- In3B2As4Sb (space group No. 160): PET-MAD-S 1.6 (machine-learned potential) formation energy 0.2 eV per atom
- PtAg intermetallic (space group No. 187): MS2 formation energy 0.0 eV per atom